According to r2SCAN with HSE06 band edges, a Zr3Cu4Si2 contact on ZnO(0001) (remark: this method failed its lab check) has an n-type barrier height of -0.83 eV and a p-type barrier height of 3.33 eV.